[r2SCAN] KBaSnNbO6 (space group P4/nmm): density = 5.97 g/cm³, cohesive energy = 5.60 eV/atom
[HSE06] BiSe2 (space group C2/m, #12): computed band gap = 1.26 eV
[r²SCAN+rVV10] Zr8O8TeSe3S4 (space group P4mm, #99): shear modulus = 51 GPa, Young's modulus = 125 GPa
[G₀W₀@r²SCAN] YPr2Na3O6 (space group C2/c, #15) (remark: 4f levels left out): computed band gap by G0W0 = 6.23 eV
[r2SCAN] CoFe5TiSc2 (space group P-3m1, #164): computed band gap = 0.00 eV
[r2SCAN] (0001)-oriented BiBaSbO6 surface (space group P312, #149) (remark: perhaps lowered by a distortion): surface energy = 1.62 J/m2
[r²SCAN+rVV10] TlCrTe2 (space group R-3m): shear modulus = 23 GPa, Young's modulus = 59 GPa
[r²SCAN+U] La16CuNi7O32 (space group P-1), (010) surface, on: anion: adsorption energy of CH3 on an anion = -0.03 eV
[r²SCAN+rVV10] Sn7CsSe8S6 (space group R-3, #148): bulk modulus = 18 GPa
[r2SCAN] Ta2ReSn (space group P4/nmm), (001) surface: surface energy = 0.37 J/m2
[HSE06] Al2GaScN4 (space group Cmc21, #36): volume = 11.5 Å³/atom
[r2SCAN] V7Gd8O24 (space group P-1, #2): volume = 11.6 Å³/atom
[r2SCAN] Na6Ca4O26S6 (space group P3, #143): energy of formation = -2.16 eV/atom
[r2SCAN] (13-41)-oriented ordered W1.5Mo1.5Al surface (space group R32, #155): surface energy = 3.31 J/m2
[r2SCAN] Ir (space group Cm, #8): mean surface energy of the equilibrium shape = 1.87 J/m², share of the equilibrium shape on its main form of face = 34 %, flatness of the equilibrium shape = 1.28, elongation of the equilibrium shape = 1.2, sphericity of the equilibrium shape = 0.87, formation energy of a 5 nm particle = 0.604 eV per atom
[HSE06] NiMgO2 (space group P4/m, #83): largest atomic moment = 1.70 μB, magnetisation = 0.00 T, lead of parallel spins over the best other order = -88 meV per magnetic atom
[r2SCAN] (021)-oriented ordered Ge0.25Si0.75O2 surface (space group Cc, #9) (remark: may be polar): surface energy = 1.90 J/m2
[HSE06] Zr2N2Po (space group P21/m, #11): computed least direct gap = 1.18 eV, computed band gap with spin-orbit coupling = 0.48 eV
[r2SCAN] (110)-oriented Ni surface: work function = 4.49 eV; vs measured: work function = 5.04 eV (fcc, single crystal, (110) face, photoemission)
[HSE06] In2Cu2SiS6 (space group Cc, #9): energy of formation = -0.63 eV/atom
[r2SCAN] Zn3Co8Ge5 (space group Pm-3m, #221): energy of formation = 0.00 eV/atom
[r2SCAN] Ga3Cu2Co12Fe15 (space group P4/mmm, #123): shear modulus = 95 GPa, Young's modulus = 245 GPa
[G₀W₀@r²SCAN] AlLi4CsAs2S (space group Ibam, #72): computed band gap by G0W0 = 2.82 eV
[r2SCAN] (010)-oriented AuBi5Ag6Cs12Cl36 surface (space group C2/m, #12): surface energy = 0.18 J/m2